First-principles data

hydroxylated (101) face of α-cristobalite SiO2 with 4.9 OH nm⁻² present as single silanols, band of the O-H stretch of weakly hydrogen-bonded OH bonded to Si (3 modes per cell) at the reacting site before the step La-O-H* + HfCl4 → La-O-HfCl3* + HCl (earlier: LaCp3 binds at O-H and loses Cp as CpH, then H2O replaces the grafted group's Cp with OH, releasing CpH (twice)), A_cell = 1.6 nm²
functional: rev-vdW-DF2
remark: such values missed their lab check in r2SCAN+rVV10; other bonds also changed, which the equation doesn't show
intensity-weighted band center in the harmonic approximation: 3626 cm^-1